Task: estimate the DFT-r2SCAN result for Ba8SrCa3W4O24 [#2].
Answer: enthalpy of formation -3.05 eV atom⁻¹

Task: estimate the r2SCAN+U result for LaInMo2O8 [#164].
Answer: enthalpy of formation -2.26 eV atom⁻¹

Task: estimate the DFT-r2SCAN result for BaSr2Ga [#63].
Answer: enthalpy of formation -0.24 eV atom⁻¹

Task: estimate the DFT-r2SCAN result for Ca3ZnSc3S8 [#166].
Answer: enthalpy of formation -2.06 eV atom⁻¹

Task: estimate the r2SCAN+rVV10 result for Rb2Pu2TiSe6 [#12].
Answer: enthalpy of formation -1.63 eV atom⁻¹

Task: estimate the DFT-r2SCAN result for SrPdGe [P213].
Answer: enthalpy of formation -0.79 eV atom⁻¹

Q: What does r2SCAN+rVV10 give for RbAuBr2 [#166]?
A: The enthalpy of formation is -0.93 eV atom⁻¹.

Q: What does r2SCAN+rVV10 give for Cr2TiTe6 [C2/m]?
A: The enthalpy of formation is -0.51 eV atom⁻¹.

Q: What does r2SCAN+rVV10 give for Ba4AsSe3 [#221]?
A: The enthalpy of formation is -2.02 eV atom⁻¹.

Task: estimate the r2SCAN+rVV10 result for Mn(SCN)2·4H2O [#14].
Answer: enthalpy of formation -0.70 eV atom⁻¹

Q: What does DFT-r2SCAN give for Ti12NiGa3 [#47]?
A: The enthalpy of formation is -0.30 eV atom⁻¹.

Q: What does DFT-r2SCAN give for Ag3Al4 [Imm2]?
A: The enthalpy of formation is 0.01 eV atom⁻¹.

Task: estimate the DFT-r2SCAN result for MoCoGa [I4mm].
Answer: enthalpy of formation -0.06 eV atom⁻¹

Task: estimate the DFT-r2SCAN result for La12Ru2Pt5 [#12].
Answer: enthalpy of formation -0.76 eV atom⁻¹

Q: What does DFT-r2SCAN give for Sc2Pd5In [#55]?
A: The enthalpy of formation is -0.86 eV atom⁻¹.

Task: estimate the r2SCAN+rVV10 result for BiAuCl6 [#2].
Answer: enthalpy of formation -0.88 eV atom⁻¹

Task: estimate the DFT-r2SCAN result for Ti3CrIr12 [#123].
Answer: enthalpy of formation -0.64 eV atom⁻¹

Task: estimate the r2SCAN+rVV10 result for C16H17N5O2 [Cc].
Answer: enthalpy of formation -0.12 eV atom⁻¹

Task: estimate the r2SCAN+rVV10 result for Bi2CuScSe5 [#36].
Answer: enthalpy of formation -0.79 eV atom⁻¹

Q: What does DFT-r2SCAN give for CaSc2Pt2 [#139]?
A: The enthalpy of formation is -1.08 eV atom⁻¹.

Q: What does DFT-r2SCAN give for NdEuCuS3 [#62]?
A: The enthalpy of formation is -1.91 eV atom⁻¹.

Q: What does DFT-r2SCAN give for CrRh6Ir [P4/mmm]?
A: The enthalpy of formation is -0.07 eV atom⁻¹.

Q: What does r2SCAN+rVV10 give for NaTlZnI4 [#11]?
A: The enthalpy of formation is -0.90 eV atom⁻¹.

Q: What does DFT-r2SCAN give for CeMg3 [#225]?
A: The enthalpy of formation is -0.10 eV atom⁻¹.
As measured, it has a formation enthalpy of -17 kcal/mol (298 K).